Simulation summary

Q: What does transition-state theory on optB88-vdW//r²SCAN+rVV10 give for the reaction [S]* + SiH(NMe2)3 → NMe2* + [S]SiH(NMe2)2* (SiH(NMe2)3 = tris(dimethylamino)silane) at a full inhibitor layer of butanethiol (bound by BuSH → C4H9* + S* + ½ H2; 2.7 per nm²) on bare W(110) (1.48 nm² cell, gas at 10 Pa) (remark: not checked against measurements; an unconfirmed saddle; the product can fall back, so it assumes a further step that takes 1 s; the separated products may be too high; with estimated vibrations)?
A: The log10 of the net rate per site in s⁻¹, ignoring competing reactions (150 °C) is -26.5, the log10 of the net rate per site in s⁻¹, ignoring competing reactions (250 °C) is -23.6 and the log10 of the net rate per site in s⁻¹, ignoring competing reactions (350 °C) is -22.6.

Q: What does HSE06 on r²SCAN+rVV10 geometries give for rock salt Al0.67Sc0.33N with Ti on 2.08% of the cation sites and C on 2.08% of the anion sites (stress-free, one quasi-random Al31Sc16TiCN47 cell) (remark: this method missed its lab check)?
A: The calculated band gap (counting any defect levels) is 2.04 eV.

Task: estimate the HSE06 + one-dimensional multiphonon theory result for a Mn atom occupying a Ga lattice site in IGZO [No. 10] (ordered-cation model, N↑ − N↓ equivalent to 3 μB at q = +1 and 4 μB at q = 0) (remark: other routes probably dominate; such values missed their lab check badly, and real capture can be far faster).
Answer: direct multiphonon capture cross-section at 300 K (electron capture at charge +1) 3e-16 cm², direct multiphonon capture cross-section at 150 K (electron capture at charge +1) 3.3e-16 cm², direct multiphonon capture cross-section at 450 K (electron capture at charge +1) 2.9e-16 cm², direct multiphonon capture coefficient at 300 K (electron capture at charge +1) 7e-09 cm³/s, activation energy of the capture cross-section near 300 K (electron capture at charge +1) 0.00 eV and direct multiphonon capture cross-section at 300 K (hole capture at charge 0) 1.7e-17 cm²

Task: estimate the RPBE-D3//r²SCAN+rVV10 result for tBuOH adsorbed on a free monolayer of MoS2 (not dissociated, surface concentration 0.72E14 cm-2) (remark: not checked against measurements).
Answer: adsorption energy (negative if bound) -0.34 eV

Q: What does rev-vdW-DF2 give for the reaction Al(hfac)* → Al* + hfac* on Rh(111) (hfac: hexafluoroacetylacetonate) (remark: this method missed its lab check)?
A: The activation barrier from the adsorbed reactant is 1.45 eV.

Task: estimate the HSE06 ΔSCF on r²SCAN+rVV10 geometries result for a C atom (bonded to H, 2 C and N; one of 2 alike) of intact adsorbed SiH3(NiPr2) on amorphous Al₂O₃ surface at a coverage of 7.2 F atoms per nm² (coverage = 0.90/nm2) (remark: its lab check passed, but had no case like this; one small patch, and a learned potential made the glass; the surface is metastable, as it has a lower form; a bond of the surface opens).
Answer: core-level C 1s binding energy (from the vacuum level of the adsorbate-free surface, calibrated to one measured line) 292.45 eV

Q: What does r²SCAN+rVV10 on r²SCAN geometries give for an interstitial Ru atom in amorphous SiOC with 9% C and no H (total charge -1, EF halfway between the band edges, sample mean over cells with the metal at each cell's lowest-energy site) (remark: not checked against measurements; the glass is a bond-switching model)?
A: The solution energy (against bulk Ru) is 4.31 eV and the solution energy (against a free Ru atom) is -2.36 eV.

Task: estimate the RPBE//rev-vdW-DF2 result for the reaction NH3* → NH2* + H* on Ru(0001) precovered with 2.9 tmm per nm² (1.02 nm² cell, tmm: trimethylenemethane).
Answer: reverse activation barrier from the separately adsorbed products 1.36 eV, energy of the transition state relative to the gas-phase reactant 1.78 eV and energy of the transition state less that on the clean surface, both relative to the gas 1.05 eV

Task: estimate the r²SCAN-D4//ωB97X-D3(BJ) result for the gas-phase dissociative electron attachment e⁻ + Te(SiMe3)2 → Te(SiMe3)⁻ + SiMe3 (remark: not checked against measurements).
Answer: thermochemical threshold energy at 0 K 0.64 eV

Task: estimate the r²SCAN + SOC + Boltzmann transport with a constant mean free path result for the Sr-Au-In compound SrAuIn [No. 62] (r²SCAN geometry, b < a < c setting) (remark: the same calculation in r2SCAN missed its lab check; the mean Hall coefficient's sign depends on the scattering that is assumed).
Answer: ordinary weak-field Hall coefficient at 295 K (negative if electron-like) (field along a) -1.23 ×10⁻¹⁰ m³/C, ordinary weak-field Hall coefficient at 295 K (negative if electron-like) (field along b) -1.48 ×10⁻¹⁰ m³/C, ordinary weak-field Hall coefficient at 295 K (negative if electron-like) (field along c) 1.37 ×10⁻¹⁰ m³/C and ordinary weak-field Hall coefficient at 295 K (negative if electron-like) (averaged over directions) -0.447 ×10⁻¹⁰ m³/C

Task: estimate the HSE06 on r²SCAN geometries result for an O atom (bonded to 2 In, 1 Ga and 1 Zn; 2.99 Å from the defect) at interstitial H (charge -1; as H on metal; nearest metals Zn at 1.5 Å, In at 2.0 Å, In at 3.3 Å, Zn at 3.6 Å and In at 3.7 Å) in In-Ga-Zn oxide (amorphous, 1:1:2 metal atomic ratio) (remark: such values missed their lab check; a learned potential made the glass; usually not the lowest form at this charge; includes a lasting rearrangement of the glass; the sign means little, as η is near 1).
Answer: quadrupole coupling C_Q of ¹⁷O 1.50 MHz

Task: estimate the rev-vdW-DF2//r²SCAN+rVV10 result for the reaction Mo(C6H6)2 → C12H11Mo* + H* (by C-H scission) at a full inhibitor layer of acetylacetone (enol) (bound by Hacac → C5H7O2* + ½ H2; 3.3 per nm²), less one molecule per cell, on clean (110) surface of molybdenum (A = 1.54 nm² per cell) (remark: not checked against measurements; a spectator ligand has slipped on or left its metal; a structure isn't fully relaxed; from a constrained structure, not a true saddle).
Answer: transition-state energy (relative to the separated reactants) 1.81 eV, activation barrier (from the adsorbed state) 2.50 eV and shift of the transition-state energy by the inhibitor (inhibited less uninhibited surface, each at its best site) 4.74 eV

Task: estimate the PBEsol ΔSCF on r²SCAN+rVV10 geometries result for fluorinated MgO(111), with 13.1 bridging F per nm² (remark: its lab check passed, but had no case like this; its calibration, in a metal, may not carry over).
Answer: core-level Mg 2p3/2 binding energy (interior line, about 3 Å deep, from the vacuum level, calibrated to one measured line) 55.66 eV

Task: estimate the DFT-LDA result for (Ca, Si)-codoped w-GaN with Ca on 16.7% and Si on 16.7% of cation sites (zero stress, single Ga₃₂Ca₈Si₈N₄₈ SQS, monodomain state) (remark: the same calculation in r2SCAN+rVV10 missed its lab check; functionals disagree widely).
Answer: piezoelectric constant d33 4.8 pm/V and piezoelectric constant d33,f of a clamped film (along c) 3.06 pm/V

Task: estimate the PBEsol ΔSCF on r²SCAN+rVV10 geometries result for an N atom (in C6H18N3Si; bonded to 2 C and Si; N-C 1.47 to 1.48 Å, N-Si 1.79 Å) of reacted SiH(NMe2)3 (split into C6H18N3Si (on Si) and H (on Ni)) on bare Pnma-NiSi(010) (shortest cell edge along b) (coverage = 0.89/nm2) (remark: its lab check passed, but had no case like this; the thin slab distorts; the surface is metastable, as it has a lower form; other products may be lower).
Answer: core-level N 1s binding energy (from the Fermi level, calibrated to one measured line) 399.50 eV

Task: estimate the PBE0-D3(BJ)//ωB97X-D3(BJ) result for GeF(OH)₂ → GeF(OH) + OH (gas phase) (remark: not checked against measurements).
Answer: bond dissociation energy at 0 K 1.99 eV

Q: What does r²SCAN+rVV10 give for monoclinic P21/c HfO₂ with 9.38% cation-site Zn doping and 4.69% of O sites vacant for charge compensation (zero pressure, one Hf₂₉Zn₃O₆₁ SQS) (remark: not checked against measurements)?
A: The shortest edge of the pseudocubic cell is 5.111 Å, the middle edge of the pseudocubic cell is 5.124 Å and the longest edge of the pseudocubic cell is 5.274 Å.

Q: What does ωB97M(2)//PBE0-D3(BJ) give for the gas-phase reaction IrCp(CO)(NH3) → IrCp(CO) + NH3 (remark: not checked against measurements; a ground state's spin is unsure)?
A: The bond dissociation enthalpy at 298 K is 164.5 kJ/mol.

Task: estimate the HSE06 on r²SCAN geometries result for an O atom (bonded to 2 In and 1 Ga; 3.64 Å from the defect) at an O vacancy holding two H (charge +2; as one H on metal and a hydroxyl; the missing O was bonded to 3 In and 1 Zn; nearest metals In at 2.0 Å, Zn at 2.1 Å, In at 2.3 Å, In at 2.7 Å and Ga at 3.1 Å) in In-Ga-Zn oxide (amorphous, 4:2:3 metal atomic ratio) (remark: such values missed their lab check; a learned potential made the glass).
Answer: quadrupole coupling C_Q of ¹⁷O 4.24 MHz

Q: What does HISS give for an N dangling bond (backed by two Si) near the interface of Si3N4 on the polar faces of GaN (4.8 Å into the amorphous Si3N4 from interface 2, the N face, (000-1), of GaN against Si3N4, total charge 0, reaction: N• + H2 → N-H + H) (remark: one path at one site in one model; not checked against measurements)?
A: The energy of the initial state relative to the neutral dangling bond alone and H2 in the gas is 0.40 eV, the energy of the transition state relative to the neutral dangling bond alone and H2 in the gas is 0.57 eV, the energy of the final state relative to the neutral dangling bond alone and H2 in the gas is -0.11 eV and the reaction energy from separated reactants to separated products is -0.28 eV.

Q: What does r²SCAN with HSE06 band edges give for the N interstitial in GeSi₃ [No. 115] (chemically ordered alloy) (remark: a lower state may be missing; this method missed its lab check)?
A: The transition level above valence band (+1/0) is 0.12 eV, the transition level below conduction band (+1/0) is 0.80 eV, the transition level above valence band (0/-1) is 0.73 eV and the transition level below conduction band (0/-1) is 0.19 eV.

Task: estimate the ωB97M(2)//PBE0-D3(BJ) result for the gas-phase reaction Ta(iBu)F4 → TaF4 + iBu.
Answer: bond dissociation enthalpy at 298 K 287.9 kJ/mol

Q: What does rev-vdW-DF2 give for the band of the Si-H stretch of SiH bonded to Ge and two Si (one mode per cell) at the reacting site after the step SiH2* → SiH* + H* (bridging neighbouring atoms of two dimers in one row (Si and Ge)) on otherwise clean Si(001)-2×1 (2.4 nm² cell) (remark: the product may have lower forms)?
A: The mean length of the stretching bonds is 1.521 Å.

Task: estimate the ωB97M-V//ωB97X-D3(BJ) result for gaseous NbI5 (name: niobium pentaiodide) (remark: not checked against measurements; far from the other functionals; probably a little low, as the bonds to iodine come out too short).
Answer: vertical electron affinity 3.56 eV and anion vertical detachment energy 3.80 eV

Q: What does rev-vdW-DF2 give for atomic H on the Pd(100) surface (1.6 H atoms/nm², most stable site) (remark: this method missed its lab check on pure metals)?
A: The adsorption energy (H taken from gaseous ½ H2, negative if exothermic) is -0.47 eV.

Q: What does PBEsol (partly with r²SCAN force constants) + T-matrix and Boltzmann transport give for a Pb atom occupying an Al lattice site in aluminum nitride (defects of charge -1, no scattering by free electrons or holes, mean over crystal directions) (remark: the same calculation in r2SCAN missed its lab check on dopants that give free carriers; the defect's scattering is probably a little low)?
A: The lattice thermal conductivity at 300 K (1e17 defects/cm³) is 308 W/(m K), the lattice thermal conductivity at 300 K (1e18 defects/cm³) is 285 W/(m K), the lattice thermal conductivity at 300 K (1e19 defects/cm³) is 212 W/(m K), the lattice thermal conductivity at 300 K (1e20 defects/cm³) is 84.8 W/(m K) and the lattice thermal conductivity at 300 K (1e21 defects/cm³) is 19.0 W/(m K).

Task: estimate the scalar-relativistic MP2 result for a pair of neutral Ca and Sb atoms in vacuum (lowest state found, E(AB) − E(A) − E(B)) (remark: not checked against measurements).
Answer: interaction energy (2 Å apart) 4.163 eV, interaction energy (2.2 Å apart) 1.823 eV and interaction energy (2.4 Å apart) 0.344 eV

Task: estimate the rev-vdW-DF2 result for the reaction CH3CH2C* → CH3CHC* + H* on Si-terminated tetragonal MoSi2(112).
Answer: C-H distance in the transition state (breaking bond) 1.57 Å, magnitude of the transition state's imaginary frequency (rigid slab) 1181 cm-1, net Bader charge on the adsorbate in the transition state -1.74 e and zero-point correction to the forward barrier -0.18 eV

Task: estimate the harmonic transition-state theory on optB88-vdW//rev-vdW-DF2 result for decomposition of adsorbed Al(CH₂CHCH₂)(C₂H₅)₂ to adsorbed Al(C₂H₅)₂ and adsorbed CH₂CHCH₂ on Al/Ir-terminated IrAl(110) (remark: the same calculation in rev-vdW-DF2 missed its lab check on barriers).
Answer: log10 of the forward rate constant in s⁻¹ (200 °C) 8.8, log10 of the forward rate constant in s⁻¹ (300 °C) 9.6, log10 of the forward rate constant in s⁻¹ (400 °C) 10.1, log10 of the backward rate constant in s⁻¹ (300 °C, per site at unit coverages) 5.5 and log10 of the reaction probability per collision from the gas (300 °C) 0.0

Q: What does ωB97X-D3(BJ) give for the metathesis reaction Nb(CH₃O)₅ + Si₂H₆ → NbH(CH₃O)₄ + CH₃OSiH₂SiH₃ in the gas phase?
A: The Nb-O distance (reacting bond in the first reactant) is 1.90 Å, the Nb-O Mayer bond order (reacting bond in the first reactant) is 0.96, the Hirshfeld charge on the Nb in the first reactant is 1.00 e, the Si-H distance (reacting bond in the second reactant) is 1.49 Å, the Si-H Mayer bond order (reacting bond in the second reactant) is 0.95 and the Hirshfeld charge on the Si at the reaction site in the second reactant is 0.2 e.

Task: estimate the HISS result for Ru on Ga's site in zinc-blende GaP [F-43m] (net spin 1 μB at charge 0 and 2 μB at charge -1) (remark: the spin is unsure; this method missed its lab check).
Answer: transition level above valence band (0/-1) 1.47 eV and transition level below conduction band (0/-1) 1.07 eV

Q: What does HSE give for the H interstitial next to the F interstitial in gallium nitride (charge +1, spin 1/2, about C1 symmetry, nucleus: Ga with 4 N at 1.89 to 1.94 Å, 1.89 Å from the atom with the most spin) (remark: a lower, rearranged state exists; the isotropic part lacks core polarization)?
A: The principal ⁶⁹Ga hyperfine value (smallest in size) is -85.0 MHz, the principal ⁶⁹Ga hyperfine value (middle in size) is -88.0 MHz and the principal ⁶⁹Ga hyperfine value (largest in size) is -92.9 MHz.